First-principles data

CrAl4 in I4/m, (101) slab, 12.1 Å film by GGA-PBEsol -> near-Fermi-level density of states (DOS, window half-width ≈ 0.2 eV) 0.550 states/eV per atom, spin polarization ratio near the Fermi energy -8.99 %, maximum spin magnetic moment on a single atom 2.019 Bohr magnetons
La2Cu6P3 in P-62m, (10-10) slab, 18.5 Å film by r²SCAN -> near-Fermi-level density of states (DOS, window half-width ≈ 0.2 eV) 0.380 states/eV per atom
Pd5NiGeSi2 in Amm2, (010) surface, 5.6 Å film by r2SCAN+rVV10 -> near-Fermi-level density of states (DOS, window half-width ≈ 0.2 eV) 0.317 states/eV per atom
Ta3W2Mo, (100) thin film, about 8 Å thick (on the ordered crystal's own axes), with Co for the outermost W by GGA-PBEsol -> near-Fermi-level density of states (DOS, window half-width ≈ 0.2 eV) 0.991 states/eV per atom, spin polarization ratio near the Fermi energy -6.74 %, maximum spin magnetic moment on a single atom 0.967 Bohr magnetons
SrCu2Sn in P63/mmc, (10-10) slab, 7.6 Å film by GGA-PBEsol (remark: doubtful) -> near-Fermi-level density of states (DOS, window half-width ≈ 0.2 eV) 0.605 states/eV per atom
BaAgCuSb2, (100) thin film, about 7 Å thick (on the ordered crystal's own axes) by HSE06 -> near-Fermi-level density of states (DOS, window half-width ≈ 0.2 eV) 0.338 states/eV per atom
YPdAuIn in F-43m, (110) slab, 9.6 Å film by r2SCAN+SOC -> near-Fermi-level density of states (DOS, window half-width ≈ 0.2 eV) 0.572 states/eV per atom
La2AsSb in P63/mmc by HSE06 -> near-Fermi-level density of states (DOS, window half-width ≈ 0.2 eV) 0.076 states/eV per atom
V2Mo2Al3 in R-3m, (0001) slab, 18.4 Å film by PBEsol+SOC -> near-Fermi-level density of states (DOS, window half-width ≈ 0.2 eV) 0.790 states/eV per atom
CoAlGe in P4/nmm, (100) slab, 7.8 Å film by optB86b-vdW -> near-Fermi-level density of states (DOS, window half-width ≈ 0.2 eV) 0.658 states/eV per atom, maximum spin magnetic moment on a single atom 0.000 Bohr magnetons
CaAl4 in I4/mmm by r2SCAN+D4 -> near-Fermi-level density of states (DOS, window half-width ≈ 0.2 eV) 0.270 states/eV per atom
YScTe in P4/nmm, (100) slab, 12.6 Å film by GGA-PBEsol -> near-Fermi-level density of states (DOS, window half-width ≈ 0.2 eV) 0.951 states/eV per atom